First-principles data

* 3-atom rhodium cluster supported on β-Si3N4(10-10) bearing 4.5 NH2 and 4.5 NH per square nanometre, lowest-energy 3D or upright configuration: r2SCAN+rVV10 (remark: the program warned about an electronic state) shortest Rh-Rh distance in the cluster 2.38 Å, shortest adsorbate–N(surface) distance 2.15 Å, net Bader charge of the cluster -0.22 e, Hirshfeld net spin population N↑ − N↓ of the cluster 2.9 Bohr magnetons, cluster adhesion energy referenced to the unrelaxed gas-phase cluster in its supported shape (positive means bound) 3.10 eV
* a 3-atom Rh cluster on bare wurtzite ZnO(10-10), lowest flat-lying form: r2SCAN+rVV10 shortest Rh-Rh distance in the cluster 2.41 Å, shortest adsorbate–O(surface) distance 2.08 Å, net Bader charge of the cluster 0.30 e, Hirshfeld net spin population N↑ − N↓ of the cluster 4.9 Bohr magnetons, cluster adhesion energy referenced to the unrelaxed gas-phase cluster in its supported shape (positive means bound) 4.90 eV
* Rh_2 cluster on the clean GaN(10-10) surface, lowest-energy structure lying parallel to the surface: r2SCAN+rVV10 shortest Rh-Rh distance in the cluster 2.46 Å, shortest adsorbate–N(surface) distance 1.99 Å, net Bader charge of the cluster 0.07 e, Hirshfeld net spin population N↑ − N↓ of the cluster 0.0 Bohr magnetons, cluster adhesion energy referenced to the unrelaxed gas-phase cluster in its supported shape (positive means bound) 5.45 eV
* a 2-atom Rh cluster on α-cristobalite SiO2(101) with 4.9 Si-CH3 per nm², lowest heaped or upright form: r2SCAN+rVV10 shortest Rh-Rh distance in the cluster 2.24 Å, shortest adsorbate–O(surface) distance 2.52 Å, net Bader charge of the cluster 0.04 e, Hirshfeld net spin population N↑ − N↓ of the cluster 3.9 Bohr magnetons, cluster adhesion energy referenced to the unrelaxed gas-phase cluster in its supported shape (positive means bound) 0.91 eV
* cluster of 5 Rh atoms on graphene, lowest-energy 3D or upright configuration: r2SCAN+rVV10 shortest Rh-Rh distance in the cluster 2.32 Å, shortest adsorbate–C(surface) distance 2.18 Å, net Bader charge of the cluster 0.47 e, Hirshfeld net spin population N↑ − N↓ of the cluster 5.0 Bohr magnetons, cluster adhesion energy referenced to the unrelaxed gas-phase cluster in its supported shape (positive means bound) 2.33 eV
* a 3-atom Rh cluster on bare tetragonal W2N(001), of the β-Mo2N type, lowest form found, including any reaction with the surface: DFT (PBEsol) (remark: it reacts with the surface, and a lower structure may well be missing; the surface is metastable, as it has a lower form) shortest Rh-Rh distance in the cluster 2.62 Å, shortest adsorbate–N(surface) distance 1.97 Å, net Bader charge of the cluster -1.16 e, Hirshfeld net spin population N↑ − N↓ of the cluster 0.0 Bohr magnetons, cluster adhesion energy referenced to the unrelaxed gas-phase cluster in its supported shape (positive means bound) 14.88 eV
* Rh6 cluster on Ag(111), lowest-energy 3D or upright configuration: r2SCAN+rVV10 (remark: the program warned about an electronic state) shortest Rh-Rh distance in the cluster 2.45 Å, shortest adsorbate–Ag(surface) distance 2.62 Å, net Bader charge of the cluster -0.19 e, Hirshfeld net spin population N↑ − N↓ of the cluster 7.2 Bohr magnetons, cluster adhesion energy referenced to the unrelaxed gas-phase cluster in its supported shape (positive means bound) 8.70 eV
* a 4-atom Rh cluster on bare MgO(100), lowest heaped or upright form: r2SCAN+rVV10 shortest Rh-Rh distance in the cluster 2.37 Å, shortest adsorbate–O(surface) distance 2.12 Å, net Bader charge of the cluster -0.47 e, Hirshfeld net spin population N↑ − N↓ of the cluster 5.7 Bohr magnetons, cluster adhesion energy referenced to the unrelaxed gas-phase cluster in its supported shape (positive means bound) 3.48 eV